DFT results

- barium metaniobate in Pbam: DFT-PBEsol elastic Debye temperature 451.5 K
- Ag2CdSnBr6 in R3: DFT-PBEsol elastic Debye temperature 125.9 K
- Al3CuAs2Se2 in P-4m2: DFT (LDA) elastic Debye temperature 339.7 K
- magnesium vanadium sulfide (MgV2S6) in C2/m: PET-OMAD-S (machine-learned potential) elastic Debye temperature 314.6 K
- BaSc2Zn2 intermetallic in Cmmm: DFT-PBEsol elastic Debye temperature 194.0 K
- ZnK2SiS4 in I-4: DFT-PBEsol elastic Debye temperature 266.9 K
- Mg2Ge2PBi2As in C2: MACE-MPA-0+D3(BJ) (machine-learned potential) (remark: doubtful: it relaxed to a cell whose proportions differ from the given one's by over 8%) elastic Debye temperature 126.2 K
- Rb2TlInBr4 in P2/m: DFT-PBEsol elastic Debye temperature 123.1 K
- TiFeMo in Imma: DFT-PBEsol elastic Debye temperature 407.6 K
- Na4Au2PAs in Amm2: DFT-PBEsol elastic Debye temperature 205.6 K
- cesium sodium rhodium chloride (Cs2NaRhCl6) in P-3m1: DFT-PBEsol elastic Debye temperature 144.9 K
- gold iridium sulfide (AuIrS2) in R-3m: DFT-PBEsol elastic Debye temperature 248.9 K